compound, symmetry, case, method, remark, result
gallium nitride (GaN), -, "Rh at an interstitial site, total magnetic moment 2 μB for q = +1 and 1 μB for q = 0", HISS, such values missed their lab check, "lattice relaxation energy in charge state +1, starting from the relaxed structure of charge state 0 1.04 eV; lattice relaxation energy in charge state 0, starting from the relaxed structure of charge state +1 1.87 eV"
reaction CHC* + O* → C2* + OH* on the W(110) surface, -, -, r2SCAN+rVV10//rev-vdW-DF2, the same calculation in rev-vdW-DF2 missed its lab check, barrier height from the separately adsorbed reactants 1.94 eV
PdHg, P2₁3, structure optimized with r2SCAN, LAK, -, average Fermi velocity 7.43 ×10⁵ m/s
gaseous AlMe2(AsH3), -, name: (arsine)dimethylaluminium, ωB97M-V without VV10//ωB97X-D3(BJ), not checked against measurements, isotropic static electronic polarizability 17.1 Å³
a-InGaZnO (In:Ga:Zn = 1:3:2), -, hydroxyl's O at interstitial H (charge -1; with two electrons trapped on metals), DFT-r2SCAN, such values missed their lab check; a learned potential made the glass; some sites may ionize in a larger cell; some sites include a lasting rearrangement of the glass; most sites are probably less stable than at charge +1, "¹⁷O C_Q magnitude (mean of 21 sites) 5.74 MHz; minimum absolute nuclear quadrupole coupling constant C_Q of oxygen-17 among 21 sites 2.14 MHz; ¹⁷O C_Q magnitude (max of 21 sites) 7.16 MHz; SD (1σ) of abs(C_Q) for ¹⁷O over 21 sites 1.22 MHz; mean abs(C_Q) of ¹⁷O bonded to 1 Ga and 1 Zn (7 sites) 6.27 MHz; size of the quadrupole coupling C_Q of ¹⁷O (mean over the 3 sites where it's bonded to 1 In, 1 Ga and 1 Zn) 4.46 MHz"
the aqueous equilibrium [Zn(C2H3O2)(H2O)5]⁺ ⇌ [Zn(C2H3O2)(OH)(H2O)3] + H2O + H⁺, -, "ligand, in any protonation state: acetate", ωB97M-V/C-PCM//B3LYP-D4 with no outer waters and a literature proton hydration energy, the same calculation in ωB97M-V/SMD missed its lab check, "dissociation constant (pKa, 25 °C) 8.2"
"H/Si(111) (1 ML, on-top sites)", -, "ordered monolayer of the alkyne C14H26 (Si-H* + R-C≡CH → Si-CH=CHR*, R = dodecyl), Γ = 3.91 molecules nm⁻², 2/cell", r2SCAN+rVV10 on rev-vdW-DF2 geometries, not checked against measurements, monolayer formation energy per molecule from the uncoated substrate and the vapor (negative values favorable) -3.07 eV
reaction H₂O₂* + Cl* → OOH* + HCl* on the Ni(111) surface, -, -, harmonic transition-state theory on rev-vdW-DF2, "this method missed its lab check on barriers; only an estimate, as no saddle converged; a reactant or product has no intact minimum", "common logarithm of the rate constant of the forward reaction in s⁻¹ per site, at 200 °C and unit coverages 3.0; common logarithm of the rate constant of the forward reaction in s⁻¹ per site, at 300 °C and unit coverages 4.6; common logarithm of the rate constant of the forward reaction in s⁻¹ per site, at 400 °C and unit coverages 5.7"
HfO2, Pca21, "Si on O's site, on the 4a site with 3 Hf + 1 O neighbours at a mean 2.21 Å", G₀W₀@r2SCAN + r2SCAN relaxation energies, a charge may not be stable; the host's gap may be too narrow; not converged with the cell's size; not checked against measurements, trap level Et − Ev (+2/+1) 4.19 eV; trap level Et − Ev (+1/0) 4.07 eV
reaction CH₃C(CH)CHC(CH₂)CH₂* + O* → CH₃C(C)CHC(CH₂)CH₂* + OH* on the Ru(101̄5) surface, -, -, optB88-vdW//rev-vdW-DF2, not checked against measurements, ΔE of reaction with adsorbates at infinite separation -0.13 eV
perovskite CaTiO3 with 2 La for Ca and 1 Ca vacancy in 8 formula units, -, "lowest arrangement found, stress-free, space group Pmm2", DD-PBE0 on r2SCAN+rVV10 geometries, not checked against measurements, calculated band gap 4.02 eV
gaseous c-C4F8O, -, name: octafluorotetrahydrofuran, r2SCAN-D4//ωB97X-D3(BJ), -, adiabatic ionization potential 11.28 eV
reaction TiCl₄* + AlCl₃* → AlCl₄* + TiCl₃* on the Al-terminated Al₃Ti(110) surface, -, -, optB88-vdW//rev-vdW-DF2, this method puts whole depositions too far uphill, ΔE of reaction with adsorbates at infinite separation 0.75 eV
"Mg and Hf co-doped wurtzite Al₀.₆₇Sc₀.₃₃N (8.33% and 8.33% of cation sites, respectively)", -, "zero stress, one Al₂₄Sc₁₆Hf₄Mg₄N₄₈ special quasirandom structure (SQS)", r2SCAN+rVV10, this method missed its lab check, kt2 (electromechanical coupling) 37.6 %
asymmetric Σ3 [11̄0] tilt boundary of a (111̄)/(1̄1̄5) bicrystal of bcc Ta, -, -, PBEsol + Landauer transport, the same calculation in r2SCAN missed its lab check, specific resistance (resistance × area) 0.461 fΩ m²; mean electron reflection probability for incidence from the (111̄) grain 44.4 %; mean electron reflection probability for incidence from the (1̄1̄5) grain 45.9 %; Landauer conductance per unit cross-sectional area 0.9797 ×10¹⁵ S/m²
a-SiO₂ slab with 4.1 surface OH per nm², -, "reaction [C6H4N3]* + HfCp(NMe2)3 → NMe2* + [C6H4N3]Hf(C5H5)(NMe2)2 (HfCp(NMe2)3 = (cyclopentadienyl)tris(dimethylamido)hafnium) at a full inhibitor layer of benzotriazole (bound by benzotriazole + OH* → C6H4N3* + H2O; 2.1 per nm²), less one molecule per cell,, supercell area 1.45 nm², p_gas = 10 Pa", transition-state theory on ωB97M-V//r2SCAN+rVV10, not checked against measurements; an unconfirmed saddle; one patch of a glass that a learned potential made; the reference layer relaxed to a lower form; the slab has a lower form; with estimated vibrations, "common logarithm of the forward reaction rate coefficient (per second, from the adsorbed state) at 250 °C 4.5"
α-alumina, R3̄c, "F-for-O substitution complexed with the Al vacancy, charge -1, spin 1/2, about C1 symmetry, nucleus: Al with 6 O at 1.83 to 1.99 Å, 1.93 Å from the atom with the most spin", DFT-HSE06, the isotropic part lacks core polarization, ²⁷Al isotropic hyperfine coupling constant -23.6 MHz; ²⁷Al anisotropic hyperfine constant b (A∥ = a + 2b) 1.24 MHz
a parallel bilayer of WSe2 in AbA BcB stacking, -, "sites lettered from the bottom, anions in capitals", r2SCAN+rVV10, -, van der Waals gap (distance between facing atomic planes) 3.280 Å; potential step (top vacuum minus bottom vacuum) -47.7 mV; interlayer shear mode frequency in the rigid-layer approximation 13.9 cm-1; ω_LBM (rigid layers) 24.7 cm-1; energy spacing between the highest and second-highest valence bands at K 54 meV
(110) surface of molybdenum with one adatom, -, "reaction Mo* + HCOOH(g) → Mo(HCOO)(g) + 0.5 H2(g) at the added Mo atom (originally bonded to 4 Mo), lateral cell area of 1.75 nm²", r2SCAN+rVV10, not checked against measurements, "overall reaction energy, normalized per atom removed 4.01 eV"
gas-phase reaction TeCl(NHtBu) → TeCl + NHtBu, -, -, PBE0-D3(BJ), -, length of the Te-N bond to the dissociating ligand before dissociation 1.961 Å; Σ(Wiberg-Mayer bond orders) to the leaving ligand 1.04; relaxed force constant of the bond that breaks 317 N/m; QTAIM charge of the leaving ligand in the reactant -0.38 e; electronic bond dissociation energy without fragment relaxation 265 kJ mol⁻¹
"substrate-free TiO₂ film (tetragonal rutile, P42/mnm) with (110) orientation and 4 layers of cations", -, 1 adsorbed NH₃ per face in a 2×1 cell (38 Å²), one-shot HSE06 on r2SCAN+rVV10 orbitals and geometries, this method missed its lab check; sensitive to the arrangement of H; the k-mesh can miss a band edge, E_vac − E_VBM(bulk) averaged over both surfaces 6.27 eV
surface reaction C₂H₂(ads) → 2 CH(ads) on Rh(111) with CO preadsorbed at a coverage of 6.0 nm⁻², -, simulation cell of 1.01 nm² in the surface plane, r2SCAN+rVV10//rev-vdW-DF2, the same calculation in rev-vdW-DF2 missed its lab check on clean surfaces' barriers; the slab's lower magnetic state isn't used, activation energy (Ea) relative to the adsorbed reactant state 0.71 eV; reverse reaction barrier with respect to separately adsorbed products 1.12 eV
gas-phase dissociative electron attachment e⁻ + BHMeCl → BMeCl + H⁻, -, -, ωB97M-V//ωB97X-D3(BJ), not checked against measurements, thermodynamic energy threshold E_thr at 0 K 3.72 eV
an O vacancy with added H near the interface of amorphous HfO2 on amorphous Al2O3, -, 0.1 Å into the amorphous Al2O3 from interface 1, TASK, one site in one model; shallow levels aren't counted; the passivant doesn't stay bonded at the defect; its depth differs with its charge, equilibrium charge state for EF = E_VBM of a-HfO₂ 3 e; q at EF = E_CBM of amorphous HfO₂ -1 e